| Compound | Symmetry | Functional | Remark | Formation energy [eV per atom] |
|---|---|---|---|---|
| sodium zinc arsenide NaZn4As3 | R-3m | DFT (PBEsol) | - | -0.21 |
| Ca2CdZn3Te6 | P3m1 | PBEsol+D3 | - | -0.61 |
| AlB2-type Ga2Ba | - | DFT (r2SCAN) | - | -0.58 |
| In5N3Sb2 | R-3m | PET-OMat-S (machine-learned potential) | - | 0.25 |
| AsS5F | P1 | BEEF-vdW | doubtful: it relaxed to a cell whose proportions differ from the given one's by over 8% | -0.43 |
| In2CuPSe2 | I-4m2 | PET-OMAD-S (machine-learned potential) | - | -0.34 |
| lanthanum tungsten nitride | P2_1/m | DFT-LDA | - | -1.30 |
| scheelite-type LuVO4 | I41/a | r²SCAN+D3(BJ) | doubtful: it includes the strain energy of another functional's geometry | -3.25 |
| Pd-Ni-Ag-In compound PdNi2AgIn2 | Cmmm | MACE-MPA-0 (machine-learned potential) | - | -0.06 |
| ScLuTe2BrCl | Pmm2 | SevenNet-l3i5+D3(BJ) (machine-learned potential) | - | -1.64 |
| InAl2Co3Ir3Sc3 | Imm2 | DFT (PBEsol) | - | -0.65 |
| yttrium scandium platinum antimonide Y3ScPt4Sb4 | P-43m | PET-OMAD-S (machine-learned potential) | - | -1.22 |
| Ta-Mo-W compound Ta2Mo3W | Cmmm | DFT-LDA | doubtful: it includes the strain energy of another functional's geometry | -0.14 |
| Cs2TiTeO6 | Fm-3m | hybrid DFT (HSE06) | - | -1.57 |
| LaAgOS | Cmme | DFT (r2SCAN) | - | -2.24 |
| ThSe2Cl2 | C2/m | DFT (r2SCAN) | doubtful: it includes the strain energy of another functional's geometry | -1.88 |